Computed values

[r2SCAN+rVV10] (100)-oriented Si0.5Ge0.5 with a 2×1 surface whose dimer atoms each carry one H, etch step (*Ge)(*Si)(*SiH)Ge(OH) + H2O(g) → (*Ge)(*Si)Ge(OH)2 + *SiH2 (H2O breaking the Ge-Si dimer bond), at the Ge that starts bonded to O at 1.81, Si at 2.40, Si at 2.48 and Ge at 2.45 Å, whose 2.48 Å bond breaks, 1.22 nm² cell (remark: one random arrangement of the alloy): difference in outward supercell dipole between the transition state and the starting surface (TS minus surface) = 0.26 e Å, Hirshfeld (stockholder) charge of the reacting germanium atom in the activated complex = 0.26 e, Hirshfeld (stockholder) charge of the reacting silicon atom in the activated complex = -0.04 e, Hirshfeld (stockholder) charge of the reacting oxygen atom in the activated complex = -0.18 e, Hirshfeld (stockholder) charge of the reacting hydrogen atom in the activated complex = 0.10 e, outward dipole moment of the cell with the products adsorbed, relative to the unreacted surface = 0.06 e Å